Task: estimate the transition-state theory on optB88-vdW//r²SCAN+rVV10 result for tricarbonyl(trimethylenemethane)ruthenium adsorbed on a full inhibitor layer of 2,2,6,6-tetramethyl-3,5-heptanedione (enol) (bound by Hthd + OH* → C11H19O2* + H2O; 1.4 per nm²) on a-SiO2 (4.1 OH/nm²) (in-plane cell area 1.45 nm²) (remark: not checked against measurements; one patch of a glass that a learned potential made; the reference layer relaxed to a lower form; the slab has a lower form; with estimated vibrations).
Answer: 150 °C rate constant for desorption as the intact molecule, as log10(k/s⁻¹) 9.9, 250 °C rate constant for desorption as the intact molecule, as log10(k/s⁻¹) 11.4 and 350 °C rate constant for desorption as the intact molecule, as log10(k/s⁻¹) 12.4

Q: What does transition-state theory on HSE06-D3(BJ)//r²SCAN+rVV10 give for H2 adsorbed on a full inhibitor layer of hexafluoroacetylacetone (enol) (bound by Hhfac + NH2* → C5HO2F6* + NH3; 1.7 per nm²) on amorphous Si3N4 film surface with NH2 and NH site densities of 4.3 and 4.3 nm⁻², respectively (in-plane cell area 1.16 nm²) (remark: r2SCAN+rVV10 missed its lab check on layers' densities and losses; one patch of a glass that a learned potential made; the slab has a lower form)?
A: The 150 °C rate constant for desorption as the intact molecule, as log10(k/s⁻¹) is 12.3, the 250 °C rate constant for desorption as the intact molecule, as log10(k/s⁻¹) is 12.3, the 350 °C rate constant for desorption as the intact molecule, as log10(k/s⁻¹) is 12.2 and the 450 °C rate constant for desorption as the intact molecule, as log10(k/s⁻¹) is 12.2.

Q: What does transition-state theory on ωB97M-V//r²SCAN+rVV10 give for dichlorobis(cyclopentadienyl)hafnium adsorbed on H-terminated Si(100)-(2×1), one H per surface dimer atom (in-plane cell area 1.18 nm²) (remark: not checked against measurements)?
A: The 150 °C rate constant for desorption as the intact molecule, as log10(k/s⁻¹) is 10.0, the 250 °C rate constant for desorption as the intact molecule, as log10(k/s⁻¹) is 11.5, the 350 °C rate constant for desorption as the intact molecule, as log10(k/s⁻¹) is 12.4 and the 450 °C rate constant for desorption as the intact molecule, as log10(k/s⁻¹) is 13.1.

Q: What does transition-state theory on r²SCAN+rVV10 give for tetrakis(tert-butoxo)hafnium adsorbed on a full inhibitor layer of bis(dimethylamino)dimethylsilane (bound by SiMe2(NMe2)2 → SiC4H12N* + C2H6N*; 1.3 per nm²) on bare W(110) (1.48 nm² cell) (remark: not checked against measurements; with estimated vibrations)?
A: The 150 °C rate constant for desorption as the intact molecule, as log10(k/s⁻¹) is 11.2.

Task: estimate the transition-state theory on optB88-vdW//r²SCAN+rVV10 result for tricarbonyl(1,3-cyclohexadiene)ruthenium adsorbed on a full inhibitor layer of acetylacetone (enol) (bound by Hacac → C5H7O2* + ½ H2; 3.4 per nm²), less one molecule per cell, on clean TiN(100) (in-plane cell area 1.78 nm²) (remark: not checked against measurements; its electronic state is in doubt; with estimated vibrations).
Answer: 150 °C rate constant for desorption as the intact molecule, as log10(k/s⁻¹) 12.6

Q: What does transition-state theory on optB88-vdW//r²SCAN+rVV10 give for a full inhibitor layer of aniline (bound by aniline → aniline*) on amorphous HfO2 bearing 6.7 fluorine atoms per square nanometer (inhibitor coverage 3.3 nm⁻² (molecules), 1.19 nm² cell) (remark: r2SCAN+rVV10 missed its lab check on layers' densities and losses; one patch of a glass that a learned potential made; the slab has a lower form)?
A: The 150 °C rate constant for desorption as the intact molecule, as log10(k/s⁻¹) is 5.7, the 250 °C rate constant for desorption as the intact molecule, as log10(k/s⁻¹) is 8.0, the 350 °C rate constant for desorption as the intact molecule, as log10(k/s⁻¹) is 9.5 and the 450 °C rate constant for desorption as the intact molecule, as log10(k/s⁻¹) is 10.6.

Q: What does transition-state theory on rev-vdW-DF2//r²SCAN+rVV10 give for (cyclopentadienyl)tris(dimethylamido)hafnium adsorbed on a full inhibitor layer of C6H6 (bound by C6H6 → C6H6*; 2.5 per nm²) on bare Ru(0001) (1.57 nm² cell) (remark: not checked against measurements; with estimated vibrations)?
A: The 150 °C rate constant for desorption as the intact molecule, as log10(k/s⁻¹) is 12.1.

Task: estimate the transition-state theory on optB88-vdW//r²SCAN+rVV10 result for HfCl4 adsorbed on a full inhibitor layer of pivalic acid (bound by tBuCOOH → C5H9O2* + ½ H2; 3.4 per nm²) on clean (111) surface of copper (in-plane cell area 1.48 nm²) (remark: not checked against measurements; with estimated vibrations).
Answer: 150 °C rate constant for desorption as the intact molecule, as log10(k/s⁻¹) 12.3

Q: What does transition-state theory on r²SCAN+rVV10 give for HfCl4 adsorbed on a full inhibitor layer of 3-hexyne (bound by hexyne → C6H9* + H*; 2.6 per nm²) on bare (001) face of TiSi2 in the C54 structure (Strukturbericht notation) (in-plane cell area 1.57 nm²) (remark: not checked against measurements; the slab has a lower form; with estimated vibrations)?
A: The 150 °C rate constant for desorption as the intact molecule, as log10(k/s⁻¹) is 12.4.

Task: estimate the transition-state theory on optB88-vdW//r²SCAN+rVV10 result for tetrakis(dimethylamido)hafnium adsorbed on a full inhibitor layer of ethanol (bound by EtOH + OH* → C2H5O* + H2O; 5.6 per nm²) on Cu2O(100) with 5.6 bridging OH per nm² (a model of copper's native oxide) (1.43 nm² cell) (remark: not checked against measurements; with estimated vibrations).
Answer: 150 °C rate constant for desorption as the intact molecule, as log10(k/s⁻¹) 11.0 and 250 °C rate constant for desorption as the intact molecule, as log10(k/s⁻¹) 12.5

Task: estimate the transition-state theory on optB88-vdW//r²SCAN+rVV10 result for MoO2Cl2 adsorbed on a full inhibitor layer of butyl(dimethylamino)dimethylsilane (bound by SiMe2(nBu)(NMe2) + H* → SiC6H15* + C2H7N; 2.7 per nm²) on amorphous Al2O3 with 7.2 OH per nm² (1.11 nm² cell) (remark: not checked against measurements; one patch of a glass that a learned potential made; the slab has a lower form; with estimated vibrations).
Answer: 250 °C rate constant for desorption as the intact molecule, as log10(k/s⁻¹) 12.3

Task: estimate the transition-state theory on optB88-vdW//r²SCAN+rVV10 result for bis(ethylcyclopentadienyl)ruthenium adsorbed on a full inhibitor layer of butylphosphonic acid (bound by BuPO3H2 → PC4H10O3* + ½ H2; 5.9 per nm²) on clean (110) surface of molybdenum (in-plane cell area 1.54 nm²) (remark: not checked against measurements; with estimated vibrations).
Answer: 150 °C rate constant for desorption as the intact molecule, as log10(k/s⁻¹) 11.4 and 250 °C rate constant for desorption as the intact molecule, as log10(k/s⁻¹) 12.7